Within DFT-HSE06, Pt₉NbSc₂ [P4/mmm, No. 123] is found to have a density of states within about 0.4 eV of the Fermi energy of 0.300 states/eV per atom.
The (100) surface plane of ytterbium nickel borocarbide (YbNi₂B₂C) [I4/mmm, No. 139] (film 5.2 angstroms in thickness) was studied in DFT-PBEsol, where its density of states within about 0.2 eV of the Fermi energy equals 0.988 states/eV per atom.
Within DFT-r2SCAN, a GaCu₂Y₂(100) slab [Immm, No. 71] (film 4.1 angstroms in thickness) is found to have a mean nearest-neighbour (NN) spacing of 2.589 Å, a film thickness measured between the outermost atomic centers of 2.172 Å and a shortest nearest-neighbor distance of 2.345 Å.
Within DFT-HSE06, Mn2Ta2O7 [C2/m] (remark: not the ground state) is found to have a calculated Eg of 4.02 eV.
Ba2BiI [R-3m] was studied in DFT-r2SCAN, where its directionally averaged hole effective mass (harmonic mean) equals 0.624 m_e.
Within DFT-r2SCAN, AuCu₃V₂ [Pm, No. 6] (remark: doubtful: it includes the strain energy of another functional's geometry) is found to have an enthalpy of mixing ΔH_mix from the Cmcm end members VAu₂ and VCu₂ of 12.62 meV atom⁻¹.
a PbZnYb(10-10) slab [P6₃mc, No. 186] (film 8.1 angstroms in thickness) was studied in DFT-HSE06, where its density of states within about 0.2 eV of the Fermi energy equals 0.534 states/eV per atom.
an AuIrTi₄(110) slab [P4/mmm, No. 123] (film 4.3 angstroms in thickness) was studied in BLYP, where its density of states within about 0.2 eV of the Fermi energy equals 1.846 states/eV per atom.
Within r2SCAN+SOC, a Pt₂SrGe(10-10) slab [P6₃/mmc, No. 194] (film 3.8 angstroms in thickness) (remark: doubtful) is found to have a density of states within about 0.2 eV of the Fermi energy of 0.604 states/eV per atom.
Within HSE03, a neutral Ta vacancy (site 1 of 2) in Ta3NbW4 [Pmmm] (32-atom cell) is found to have a density of states within about 0.4 eV of the Fermi energy of 0.698 states/eV per atom.
Mo₃Hf₂Si₄ [P2₁/c, No. 14] was studied in DFT-r2SCAN, where its shortest nearest-neighbor distance equals 2.456 Å.
Within rVV10, a neutral W vacancy (next to 1 S and 5 Se) in TaW3S3Se5 [Pm] (24-atom cell) is found to have a density of states within about 0.4 eV of the Fermi energy of 0.469 states/eV per atom.
A neutral gallium antisite on the aluminum site (GaAl) (site 2 of 3) in Al₃Ga₅AsSb₇ [Pmm2, No. 25] (32-atom simulation cell, with respect to the elemental phases) was studied in DFT-r2SCAN, where its ΔEf equals 0.07 eV.
Within r2SCAN+D3(BJ), an In₃Au₂(0001) slab [P6₃/mmc, No. 194] (film 19.9 angstroms in thickness) is found to have a work function φ of 3.83 eV.
Within DFT-PBEsol, a (010)-oriented film of PdMgF₄ (film thickness ca. 13 Å, Miller indices {110} in the underlying tetragonal lattice, Cl substitution at the outermost F positions) is found to have a calculated Eg of 0.00 eV.
Within DFT-HSE06, Co substituting for Au in TiAu4 [C2/m] (1 in 24) is found to have a density of states within about 0.4 eV of the Fermi energy of 0.233 states/eV per atom.
A neutral selenium-site vacancy (VSe) (site 1 of 2) in ZnCd₃Se₂Te₂ [R3m, No. 160] (32-atom simulation cell) was studied in DFT-r2SCAN, where its average outward displacement of the defect's nearest neighbors equals -0.287 Å and its largest host-atom relaxation distance equals 1.031 Å.
a Ru₅Nb₂Ta(100) slab [Pbam, No. 55] (film 13.5 angstroms in thickness) was studied in BEEF-vdW, where its density of states within about 0.2 eV of the Fermi energy equals 0.723 states/eV per atom.
Within PET-OMAD-S (machine-learned potential), Sc4RuCu2Ga [R-3m] is found to have a formation energy per atom of -0.48 eV per atom.
Within DFT-HSE06, HgMgS₂ [Pna2₁, No. 33] is found to have a formation energy per atom of -0.91 eV per atom.
Within HISS, a neutral ruthenium-site vacancy (VRu) in RuWGe₂ [Fm-3m, No. 225] (32-atom simulation cell) is found to have a density of states within about 0.4 eV of the Fermi energy of 0.773 states/eV per atom.
A neutral indium-site vacancy (VIn) (4-fold site) in In₄BiCuSe₈ [R3m, No. 160] (28-atom simulation cell) was studied in DFT (LDA) (remark: doubtful), where its net spin magnetization integrated over the cell equals 0.001 μ_B and its largest atomic spin magnetic moment equals 0.000 μ_B.
A neutral sulfur-site vacancy (VS) (site 6 of 8) in Zn₂CdBeS₄ [Cm, No. 8] (32-atom simulation cell, with respect to the elemental phases) was studied in vdW-DF3-opt2 (remark: doubtful: it includes the strain energy of another functional's geometry), where its ΔEf equals 3.16 eV.
Within HSE12s, a neutral palladium-site vacancy (VPd) (site 3 of 3) in NiPd₃Se₆ [R3, No. 146] (30-atom simulation cell) is found to have a density of states within about 0.4 eV of the Fermi energy of 0.419 states/eV per atom.